With r2SCAN+rVV10, we obtain for the removal of one surface atom as CuF(g) on copper (110) surface, bare before adsorption, with 22.3 × 10¹⁴ F atoms/cm² adsorbed (surface area of 0.72 nm² per cell) (remark: not checked against measurements; a rebuilt layer, which a real surface needn't reach; an upper bound) a ΔE_removal at the most favorable site found, with any ligands drawn from the surface of 3.64 eV. Calculations on the removal of one surface atom as NH3(g) on AlN(0001) surface precovered with 3/4 ML NH2 and 1/4 ML NH3 atop Al, with 8.0 HF per nm² then adsorbed (surface area of 1.00 nm² per cell) with RPBE//r2SCAN+rVV10 (remark: not checked against measurements; an upper bound; the polar slab has an unscreened field) yield a ΔE_removal at the most favorable site found, with any ligands drawn from the surface of 0.17 eV. With RPBE//r2SCAN+rVV10, we obtain for the removal of one surface atom as SiCl4(g) on Si(111), with one H on each top Si atom, after replacing 5.2 H per nm² by Cl (1.15 nm² cell) (remark: not checked against measurements; an upper bound) a ΔE_removal at the most favorable site found, with any ligands drawn from the surface of 5.10 eV. Calculations on the removal of one surface atom as GeF4(g) on Si0.5Ge0.5(100), with OH on each dimer's Si and H on its Ge, on alternate sides of the row, after replacing 3.3 OH per nm² by F (surface area of 1.23 nm² per cell) with RPBE//r2SCAN+rVV10 (remark: not checked against measurements; an upper bound; one random arrangement of the alloy) yield a ΔE_removal at the most favorable site found, with any ligands drawn from the surface of 8.05 eV. With rev-vdW-DF2//r2SCAN+rVV10, we obtain for the removal of one surface atom as H2O(g) on hydroxylated monoclinic HfO2(001), with 7.6 bridging OH per nm², after adsorbing 1.9 HCl per nm² (1.05 nm² cell) (remark: not checked against measurements; an upper bound) a ΔE_removal at the most favorable site found, with any ligands drawn from the surface of 1.65 eV. With rev-vdW-DF2//r2SCAN+rVV10, we obtain for the removal of one surface atom as NH3(g) on originally pristine β-phase Si3N4(10-10) surface that has adsorbed 6.8 HF per square nanometer (surface area of 1.32 nm² per cell) (remark: not checked against measurements; a rebuilt layer, which a real surface needn't reach; an upper bound) a ΔE_removal at the most favorable site found, with any ligands drawn from the surface of 0.55 eV. With rev-vdW-DF2//r2SCAN+rVV10, we obtain for the removal of one surface atom as H2O(g) on F-terminated rutile SnO2(110) (terminal fluorine 4.7 nm⁻², bridging fluorine 4.7 nm⁻²) with HF then adsorbed at a coverage of 6.2 nm⁻² (surface area of 1.29 nm² per cell) (remark: not checked against measurements; a rebuilt layer, which a real surface needn't reach; an upper bound; sensitive to the slab's thickness) a ΔE_removal at the most favorable site found, with any ligands drawn from the surface of 1.47 eV. With HSE06//r2SCAN+rVV10, we obtain for the removal of one surface atom as H2O(g) on rearranged form of amorphous Al2O3 with OH, after adsorbing 0.9 HCl per nm² (1.11 nm² cell) (remark: not checked against measurements; a rebuilt layer, which a real surface needn't reach; an upper bound; one patch of a glass that a learned potential made) a ΔE_removal at the most favorable site found, with any ligands drawn from the surface of 1.04 eV. With r2SCAN+rVV10, we obtain for the removal of one surface atom as InF3(g) on otherwise bare In2O3(111) slab in the bixbyite structure carrying 10.1 adsorbed HF per nm² (surface area of 1.78 nm² per cell) (remark: not checked against measurements; a rebuilt layer, which a real surface needn't reach; an upper bound) a ΔE_removal at the most favorable site found, with any ligands drawn from the surface of 4.48 eV. With HSE06//r2SCAN+rVV10, we obtain for the removal of one surface atom as PF3(g) on bare InP(110) following fluorine adsorption, 2.7 × 10¹⁴ cm⁻² F added (surface area of 1.47 nm² per cell) (remark: not checked against measurements; a rebuilt layer, which a real surface needn't reach; an upper bound) a ΔE_removal at the most favorable site found, with any ligands drawn from the surface of 1.26 eV. Calculations on the removal of one surface atom as MoF6(g) on molybdenum (110) surface, bare before adsorption, with 7.2 × 10¹⁴ F atoms/cm² adsorbed (surface area of 0.84 nm² per cell) with r2SCAN+rVV10 (remark: not checked against measurements; an upper bound) yield a ΔE_removal at the most favorable site found, with any ligands drawn from the surface of 9.49 eV. Calculations on the removal of one surface atom as SiF4(g) on rearranged F-bearing amorphous SiO2 surface in which 0.7 O atoms per nm² have each been replaced by 2 F (surface area of 1.45 nm² per cell) with HSE06//r2SCAN+rVV10 (remark: not checked against measurements; an upper bound; one patch of a glass that a learned potential made) yield a ΔE_removal at the most favorable site found, with any ligands drawn from the surface of 3.85 eV. Calculations on the removal of one surface atom as Ni(g) on surface formed by adsorbing 14.2 Br per nm² on clean NiSi(010) (Miller indices in the Pnma cell whose shortest axis is b) (surface area of 1.13 nm² per cell) with r2SCAN+rVV10 (remark: not checked against measurements; a rebuilt layer, which a real surface needn't reach; an upper bound; the starting surface has a lower form) yield a ΔE_removal at the most favorable site found, with any ligands drawn from the surface of 5.19 eV. With RPBE//r2SCAN+rVV10, we obtain for the removal of one surface atom as RuO4(g) on ruthenium (10-10) surface, bare before adsorption, with 17.4 × 10¹⁴ O atoms/cm² adsorbed (surface area of 0.92 nm² per cell) (remark: not checked against measurements; a rebuilt layer, which a real surface needn't reach; an upper bound; r2SCAN+rVV10's magnetism here may be an artefact) a ΔE_removal at the most favorable site found, with any ligands drawn from the surface of 2.99 eV. Calculations on the removal of one surface atom as TiCl2(g) on initially clean (100) surface of TiN after 5.6 N per nm² have each been replaced by 3 Cl (surface area of 0.71 nm² per cell) with rev-vdW-DF2//r2SCAN+rVV10 (remark: not checked against measurements; a rebuilt layer, which a real surface needn't reach; an upper bound) yield a ΔE_removal at the most favorable site found, with any ligands drawn from the surface of 3.07 eV. Calculations on the removal of one surface atom as PtCl2(g) on platinum (111) surface, bare before adsorption, with 11.2 × 10¹⁴ Cl atoms/cm² adsorbed (surface area of 0.80 nm² per cell) with rev-vdW-DF2//r2SCAN+rVV10 (remark: not checked against measurements; a rebuilt layer, which a real surface needn't reach; an upper bound) yield a ΔE_removal at the most favorable site found, with any ligands drawn from the surface of 2.23 eV.